When ScInAl2N4 in P-4m2 (-1.2% biaxial strain in the (100) plane) is calculated with PBEsol, the lowest optical phonon at the zone centre (negative if imaginary) is 113.9 cm⁻¹, the mean lattice thermal conductivity at 300 K is 59.82 W/(m K), the lattice thermal conductivity across the c axis at 300 K is 78.19 W/(m K), the lattice thermal conductivity along the c axis at 300 K is 23.08 W/(m K) and the mean lattice thermal conductivity at 300 K with a single isotope of each element is 60.04 W/(m K). We ran HISS on MnRh2Al in Fm-3m and found that its lowest optical phonon at the zone centre (negative if imaginary) is 208.2 cm⁻¹.